| Crystal | Space group | System | Method | Remark | Result |
|---|---|---|---|---|---|
| Al$_3$Co$_2$Cu | P4/mmm, tetragonal | - | PBEsol | - | lattice constant a 2.822 angstrom; c-axis lattice parameter 8.871 angstrom; density 6.168 g cm⁻³; mean nearest-neighbor separation 2.461 angstrom; minimum atomic pair distance r$_{min}$ 2.437 angstrom |
| AgAlS$_2$ | Pna2$_1$, orthorhombic | S-site Cl (site 2 of 2), 1 out of 16 | optB88-vdW | doubtful: it includes the strain energy of another functional's geometry | ΔE$_{sub}$ 1.7 eV |
| Ag$_6$Au$_3$In$_2$ | C2/m, monoclinic | - | r2SCAN | - | near-Fermi-level density of states (DOS, window half-width ≈ 0.4 eV) 0.264 states/eV per atom |
| HgGa4Sb4Te | R3m | Sn substituting for Sb (site 3 of 4), 1 in 16 | r2SCAN | - | ΔE$_{sub}$ 0.8 eV |
| Cl$_6$InK$_4$Tl | C2/m, monoclinic | - | r2SCAN | - | enthalpy of formation -1.8 eV per atom |
| Ba$_2$NiZn | R3m, rhombohedral | - | r²SCAN+rVV10 | - | near-Fermi-level density of states (DOS, window half-width ≈ 0.2 eV) 0.801 states/eV per atom; Fermi velocity averaged over the Fermi surface 3.005 10⁵ m/s |
| Co2NiGa3 | P-3m1 | - | SevenNet-0 (machine-learned potential) | - | enthalpy of formation -0.3 eV per atom |
| Rb2NiSb2 | Cmcm | - | vdW-DF3-opt1 | - | computed direct band gap 0.200 eV |